amorphous mixed oxide of indium, gallium and zinc in the atomic proportions 1:1:2, H atom (of a hydroxyl; nearest O at 1.012 and 1.61 Å; its O has Ga at 1.87 Å (which has 4 O), Zn at 1.93 Å (4 O)) at interstitial H (charge +1; as a hydroxyl; nearest metals Zn at 2.3 Å, Ga at 2.4 Å, Ga at 2.7 Å, Zn at 2.9 Å and Zn at 3.1 Å)
functional: r2SCAN meta-GGA
remark: such values missed their lab check, which had only other elements; a learned potential made the glass; includes a lasting rearrangement of the glass
quadrupole coupling C_Q of ²H: 0.168 MHz
field-gradient asymmetry η: 0.10

amorphous In-Ga oxide (In:Ga = 2:1), H atom (neighbours In at 1.87 Å (which has 5 O), In at 1.99 Å (5 O), In at 2.43 Å (5 O); nearest O at 2.40 and 2.42 Å) at interstitial H (charge -1; as H on metal; nearest metals In at 1.9 Å, In at 2.0 Å, In at 2.4 Å, Ga at 2.7 Å and Ga at 3.2 Å)
functional: LAK on r²SCAN geometries
remark: such values missed their lab check, which had only other elements; a learned potential made the glass; usually not the lowest form at this charge
quadrupole coupling C_Q of ²H: 0.045 MHz
field-gradient asymmetry η: 0.43

amorphous InGaZnO4 of low density (4.75 g/cm³), H atom (of a hydroxyl; nearest O at 0.975 and 2.14 Å; its O has Zn at 2.09 Å (which has 4 O), Zn at 2.11 Å (4 O), In at 2.26 Å (6 O)) at interstitial H (charge +1; as a hydroxyl; nearest metals Zn at 2.4 Å, In at 2.5 Å, Zn at 2.6 Å, Ga at 3.3 Å and Ga at 3.7 Å)
functional: LAK on r²SCAN geometries
remark: such values missed their lab check, which had only other elements; a learned potential made the glass
quadrupole coupling C_Q of ²H: 0.271 MHz
field-gradient asymmetry η: 0.02

amorphous mixed oxide of indium, gallium and zinc in the atomic proportions 5:1:6, H atom (neighbours In at 1.85 Å (which has 4 O), Zn at 1.91 Å (4 O); nearest O at 2.56 and 2.57 Å) at interstitial H (charge -1; as H on metal; nearest metals In at 1.9 Å, Zn at 1.9 Å, Zn at 3.0 Å, In at 3.1 Å and In at 3.3 Å)
functional: LAK on r²SCAN geometries
remark: such values missed their lab check, which had only other elements; a learned potential made the glass; usually not the lowest form at this charge
quadrupole coupling C_Q of ²H: 0.049 MHz
field-gradient asymmetry η: 0.25

amorphous In-Ga-Zn oxide (In:Ga:Zn = 1:3:6), H atom (neighbours Ga at 1.62 Å (which has 3 O), Zn at 1.84 Å (3 O); nearest O at 2.66 and 2.80 Å) at an O vacancy holding two H (charge 0; as two H on metals; the missing O was bonded to 1 Ga and 3 Zn; nearest metals Ga at 1.9 Å, Zn at 2.0 Å, Zn at 2.0 Å, Zn at 2.3 Å and Ga at 3.4 Å)
functional: r2SCAN meta-GGA
remark: such values missed their lab check, which had only other elements; a learned potential made the glass
quadrupole coupling C_Q of ²H: 0.073 MHz
field-gradient asymmetry η: 0.23

amorphous mixed oxide of indium, gallium and zinc in the atomic proportions 4:2:3, H atom (neighbours In at 1.94 Å (which has 5 O), In at 2.09 Å (5 O); nearest O at 2.64 and 2.72 Å) at an O vacancy holding two H (charge +2; as one H on metal and a hydroxyl; the missing O was bonded to 3 In and 1 Zn; nearest metals In at 2.0 Å, Zn at 2.1 Å, In at 2.3 Å, In at 2.7 Å and Ga at 3.1 Å)
functional: r2SCAN meta-GGA
remark: such values missed their lab check, which had only other elements; a learned potential made the glass
quadrupole coupling C_Q of ²H: -0.026 MHz
field-gradient asymmetry η: 0.79

amorphous mixed oxide of indium, gallium and zinc in the atomic proportions 2:1:3, H atom (neighbours Zn at 1.61 Å (which has 3 O), Zn at 1.80 Å (4 O); nearest O at 2.76 and 2.91 Å) at an O vacancy holding one H (charge -1; as H on metal; the missing O was bonded to 1 In and 2 Zn; nearest metals Zn at 1.9 Å, Zn at 2.2 Å, In at 2.4 Å, In at 2.8 Å and Zn at 3.1 Å)
functional: r2SCAN meta-GGA
remark: such values missed their lab check, which had only other elements; a learned potential made the glass; it may ionize in a larger cell; metals trap two of the electrons, and in HSE06 such forms are almost never as stable as charge +1
quadrupole coupling C_Q of ²H: 0.059 MHz
field-gradient asymmetry η: 0.45

amorphous mixed oxide of indium, gallium and zinc in the atomic proportions 2:1:2, H atom (neighbours Zn at 1.57 Å (which has 3 O), Zn at 1.74 Å (3 O); nearest O at 2.23 and 2.72 Å) at an O vacancy holding one H (charge -1; as H on metal; the missing O was bonded to 1 In, 1 Ga and 2 Zn; nearest metals Ga at 1.5 Å, In at 1.9 Å, Zn at 2.2 Å, In at 3.0 Å and In at 3.6 Å)
functional: r2SCAN meta-GGA
remark: such values missed their lab check, which had only other elements; a learned potential made the glass; metals trap two of the electrons, and in HSE06 such forms are almost never as stable as charge +1
quadrupole coupling C_Q of ²H: 0.066 MHz
field-gradient asymmetry η: 0.58

amorphous mixed oxide of indium, gallium and zinc in the atomic proportions 3:1:2, H atom (neighbours Zn at 1.91 Å (which has 3 O), In at 1.94 Å (5 O); nearest O at 2.63 and 2.66 Å) at an O vacancy holding one H (charge +1; as H on metal; the missing O was bonded to 3 In and 1 Zn; nearest metals Zn at 2.0 Å, In at 2.2 Å, In at 2.5 Å, In at 2.5 Å and In at 3.6 Å)
functional: HSE06 on r²SCAN geometries
remark: such values missed their lab check, which had only other elements; a learned potential made the glass
quadrupole coupling C_Q of ²H: 0.042 MHz
field-gradient asymmetry η: 0.13

amorphous In-Ga oxide (In:Ga = 1:1), H atom (neighbours Ga at 1.58 Å (which has 3 O), In at 2.01 Å (5 O); nearest O at 2.49 and 2.53 Å) at an O vacancy holding two H (charge +2; as one H on metal and a hydroxyl; the missing O was bonded to 1 In and 2 Ga; nearest metals Ga at 1.6 Å, In at 2.1 Å, Ga at 2.7 Å, Ga at 3.0 Å and In at 3.2 Å)
functional: LAK on r²SCAN geometries
remark: such values missed their lab check, which had only other elements; a learned potential made the glass
quadrupole coupling C_Q of ²H: 0.085 MHz
field-gradient asymmetry η: 0.24

amorphous Ga-Zn oxide (Ga:Zn = 1:2), H atom (neighbours Ga at 1.52 Å (which has 3 O), Zn at 2.23 Å (4 O); nearest O at 2.11 and 2.54 Å) at interstitial H (charge -1; as H on metal; nearest metals Ga at 1.5 Å, Zn at 2.2 Å, Zn at 2.3 Å, Zn at 2.9 Å and Zn at 3.4 Å)
functional: HSE06 on r²SCAN geometries
remark: such values missed their lab check, which had only other elements; a learned potential made the glass; usually not the lowest form at this charge
quadrupole coupling C_Q of ²H: 0.079 MHz
field-gradient asymmetry η: 0.09

amorphous Ga2O3, H atom (neighbours Ga at 1.56 Å (which has 3 O); nearest O at 2.75 and 2.79 Å) at an O vacancy holding one H (charge +1; as H on metal; the missing O was bonded to 3 Ga; nearest metals Ga at 1.9 Å, Ga at 2.2 Å, Ga at 2.3 Å, Ga at 3.3 Å and Ga at 3.7 Å)
functional: HSE06 on r²SCAN geometries
remark: such values missed their lab check, which had only other elements; a learned potential made the glass
quadrupole coupling C_Q of ²H: 0.083 MHz
field-gradient asymmetry η: 0.07

amorphous mixed oxide of indium, gallium and zinc in the atomic proportions 4:1:1, H atom (neighbours In at 2.02 Å (which has 5 O), In at 2.14 Å (5 O), In at 2.30 Å (5 O); nearest O at 2.47 and 2.59 Å) at an O vacancy holding one H (charge +1; as H on metal; the missing O was bonded to 3 In and 1 Ga; nearest metals In at 2.2 Å, In at 2.2 Å, In at 2.3 Å, Ga at 2.4 Å and In at 3.1 Å)
functional: LAK on r²SCAN geometries
remark: such values missed their lab check, which had only other elements; a learned potential made the glass
quadrupole coupling C_Q of ²H: 0.025 MHz
field-gradient asymmetry η: 0.54

amorphous mixed oxide of indium, gallium and zinc in the atomic proportions 10:1:1, H atom (neighbours In at 1.97 Å (which has 4 O), In at 2.01 Å (5 O); nearest O at 2.77 and 2.91 Å) at an O vacancy holding one H (charge -1; as H on metal; the missing O was bonded to 3 In; nearest metals In at 2.1 Å, In at 2.2 Å, In at 2.4 Å, Ga at 2.9 Å and In at 3.5 Å)
functional: LAK on r²SCAN geometries
remark: such values missed their lab check, which had only other elements; a learned potential made the glass; it may ionize in a larger cell; metals trap two of the electrons, and in HSE06 such forms are almost never as stable as charge +1; includes a lasting rearrangement of the glass
quadrupole coupling C_Q of ²H: 0.043 MHz
field-gradient asymmetry η: 0.37

amorphous mixed oxide of indium, gallium and zinc in the atomic proportions 1:3:2, H atom (neighbours Ga at 1.54 Å (which has 3 O); nearest O at 2.44 and 2.52 Å) at interstitial H (charge -1; as H on metal; nearest metals Ga at 1.5 Å, Zn at 2.5 Å, In at 2.5 Å, Ga at 3.0 Å and Zn at 3.4 Å)
functional: LAK on r²SCAN geometries
remark: such values missed their lab check, which had only other elements; a learned potential made the glass; usually not the lowest form at this charge
quadrupole coupling C_Q of ²H: 0.085 MHz
field-gradient asymmetry η: 0.12

amorphous Ga-Zn oxide (Ga:Zn = 5:1), H atom (neighbours Ga at 1.56 Å (which has 3 O), Ga at 1.84 Å (3 O); nearest O at 2.49 and 2.69 Å) at an O vacancy holding two H (charge +2; as one H on metal and a hydroxyl; the missing O was bonded to 3 Ga; nearest metals Ga at 1.8 Å, Ga at 1.9 Å, Ga at 2.2 Å, Ga at 3.4 Å and Ga at 3.7 Å)
functional: LAK on r²SCAN geometries
remark: such values missed their lab check, which had only other elements; a learned potential made the glass
quadrupole coupling C_Q of ²H: 0.108 MHz
field-gradient asymmetry η: 0.03

amorphous In-Ga oxide (In:Ga = 1:2), H atom (neighbours In at 1.97 Å (which has 5 O), In at 2.00 Å (4 O); nearest O at 2.50 and 2.54 Å) at an O vacancy holding two H (charge 0; as two H on metals; the missing O was bonded to 1 In and 2 Ga; nearest metals Ga at 1.9 Å, In at 2.4 Å, In at 3.1 Å, Ga at 3.3 Å and Ga at 3.4 Å)
functional: LAK on r²SCAN geometries
remark: such values missed their lab check, which had only other elements; a learned potential made the glass; includes a lasting rearrangement of the glass; the sign means little, as η is near 1
quadrupole coupling C_Q of ²H: -0.029 MHz
field-gradient asymmetry η: 0.93

a-In2O3, H atom (neighbours In at 1.91 Å (which has 5 O), In at 2.06 Å (5 O), In at 2.36 Å (5 O); nearest O at 2.76 and 2.78 Å) at an O vacancy holding one H (charge +1; as H on metal; the missing O was bonded to 4 In; nearest metals In at 1.9 Å, In at 2.2 Å, In at 2.3 Å, In at 2.5 Å and In at 3.7 Å)
functional: HSE06 on r²SCAN geometries
remark: such values missed their lab check, which had only other elements; a learned potential made the glass
quadrupole coupling C_Q of ²H: 0.052 MHz
field-gradient asymmetry η: 0.22

amorphous ternary oxide containing indium and zinc in a mole ratio of 1 to 1, H atom (neighbours Zn at 1.63 Å (which has 3 O), Zn at 1.82 Å (4 O); nearest O at 2.62 and 2.63 Å) at interstitial H (charge -1; as H on metal; nearest metals Zn at 1.6 Å, Zn at 1.8 Å, In at 2.6 Å, In at 2.8 Å and Zn at 3.2 Å)
functional: HSE06 on r²SCAN geometries
remark: such values missed their lab check, which had only other elements; a learned potential made the glass; usually not the lowest form at this charge; includes a lasting rearrangement of the glass
quadrupole coupling C_Q of ²H: 0.049 MHz
field-gradient asymmetry η: 0.64

amorphous mixed oxide of indium, gallium and zinc in the atomic proportions 5:1:3, H atom (of a hydroxyl; nearest O at 0.975 and 2.58 Å; its O has Zn at 1.96 Å (which has 4 O), In at 2.10 Å (5 O)) at interstitial H (charge -1; as a hydroxyl; nearest metals Zn at 2.4 Å, Zn at 2.5 Å, In at 2.5 Å, In at 2.9 Å and In at 3.3 Å)
functional: LAK on r²SCAN geometries
remark: such values missed their lab check, which had only other elements; a learned potential made the glass; it may ionize in a larger cell; metals trap two of the electrons, and in HSE06 such forms are almost never as stable as charge +1; includes a lasting rearrangement of the glass
quadrupole coupling C_Q of ²H: 0.275 MHz
field-gradient asymmetry η: 0.04

amorphous ternary oxide containing indium and zinc in a mole ratio of 1 to 3, H atom (of a hydroxyl; nearest O at 1.060 and 1.33 Å; its O has Zn at 1.95 Å (which has 4 O), In at 2.21 Å (6 O), In at 2.21 Å (5 O)) at interstitial H (charge -1; as a hydroxyl; nearest metals Zn at 2.2 Å, In at 2.4 Å, Zn at 2.5 Å, In at 2.6 Å and Zn at 2.6 Å)
functional: LAK on r²SCAN geometries
remark: such values missed their lab check, which had only other elements; a learned potential made the glass; it may ionize in a larger cell; metals trap two of the electrons, and in HSE06 such forms are almost never as stable as charge +1; includes a lasting rearrangement of the glass
quadrupole coupling C_Q of ²H: 0.085 MHz
field-gradient asymmetry η: 0.17

amorphous mixed oxide of indium, gallium and zinc in the atomic proportions 1:1:4, H atom (of a hydroxyl; nearest O at 0.968 and 2.62 Å; its O has Zn at 2.06 Å (which has 3 O), In at 2.27 Å (6 O), In at 2.34 Å (6 O)) at interstitial H (charge -1; as a hydroxyl; nearest metals Zn at 2.3 Å, In at 2.6 Å, Ga at 2.7 Å, In at 2.8 Å and Ga at 2.8 Å)
functional: LAK on r²SCAN geometries
remark: such values missed their lab check, which had only other elements; a learned potential made the glass; it may ionize in a larger cell; metals trap two of the electrons, and in HSE06 such forms are almost never as stable as charge +1
quadrupole coupling C_Q of ²H: 0.295 MHz
field-gradient asymmetry η: 0.02

amorphous mixed oxide of indium, gallium and zinc in the atomic proportions 2:3:1, H atom (neighbours Ga at 1.59 Å (which has 3 O), In at 1.86 Å (5 O); nearest O at 2.64 and 2.64 Å) at an O vacancy holding one H (charge -1; as H on metal; the missing O was bonded to 2 In and 1 Ga; nearest metals Ga at 1.8 Å, In at 2.2 Å, In at 2.2 Å, Ga at 3.4 Å and In at 3.5 Å)
functional: LAK on r²SCAN geometries
remark: such values missed their lab check, which had only other elements; a learned potential made the glass; it may ionize in a larger cell; metals trap two of the electrons, and in HSE06 such forms are almost never as stable as charge +1; includes a lasting rearrangement of the glass
quadrupole coupling C_Q of ²H: 0.114 MHz
field-gradient asymmetry η: 0.09

amorphous mixed oxide of indium, gallium and zinc in the atomic proportions 2:2:1, H atom (of a hydroxyl; nearest O at 1.004 and 1.62 Å; its O has Ga at 1.92 Å (which has 5 O), In at 2.29 Å (6 O), In at 2.43 Å (5 O)) at interstitial H (charge -1; as a hydroxyl; nearest metals Ga at 2.4 Å, Zn at 2.6 Å, Zn at 2.6 Å, In at 2.8 Å and Ga at 2.9 Å)
functional: HSE06 on r²SCAN geometries
remark: such values missed their lab check, which had only other elements; a learned potential made the glass; it may ionize in a larger cell; metals trap two of the electrons, and in HSE06 such forms are almost never as stable as charge +1
quadrupole coupling C_Q of ²H: 0.188 MHz
field-gradient asymmetry η: 0.03

amorphous mixed oxide of indium, gallium and zinc in the atomic proportions 1:4:1, H atom (neighbours Ga at 1.62 Å (which has 5 O), Ga at 2.19 Å (4 O); nearest O at 2.44 and 2.63 Å) at interstitial H (charge -1; as H on metal; nearest metals Ga at 1.6 Å, Ga at 2.2 Å, Ga at 3.2 Å, Ga at 3.3 Å and In at 3.4 Å)
functional: LAK on r²SCAN geometries
remark: such values missed their lab check, which had only other elements; a learned potential made the glass; usually not the lowest form at this charge; includes a lasting rearrangement of the glass
quadrupole coupling C_Q of ²H: 0.073 MHz
field-gradient asymmetry η: 0.05

amorphous In-Ga-Zn oxide (In:Ga:Zn = 3:2:1), H atom (neighbours In at 1.73 Å (which has 4 O); nearest O at 2.56 and 2.73 Å) at interstitial H (charge -1; as H on metal; nearest metals In at 1.7 Å, Zn at 2.8 Å, In at 3.1 Å, Ga at 3.2 Å and Ga at 3.2 Å)
functional: HSE06 on r²SCAN geometries
remark: such values missed their lab check, which had only other elements; a learned potential made the glass; usually not the lowest form at this charge
quadrupole coupling C_Q of ²H: 0.060 MHz
field-gradient asymmetry η: 0.04

amorphous ternary oxide containing indium and gallium in a mole ratio of 3 to 1, H atom (neighbours In at 1.88 Å (which has 5 O), In at 2.00 Å (5 O), In at 2.25 Å (5 O); nearest O at 2.64 and 2.73 Å) at an O vacancy holding two H (charge +2; as one H on metal and a hydroxyl; the missing O was bonded to 3 In; nearest metals In at 1.8 Å, In at 2.2 Å, In at 2.3 Å, In at 3.7 Å and In at 3.7 Å)
functional: LAK on r²SCAN geometries
remark: such values missed their lab check, which had only other elements; a learned potential made the glass; the sign means little, as η is near 1
quadrupole coupling C_Q of ²H: 0.043 MHz
field-gradient asymmetry η: 0.89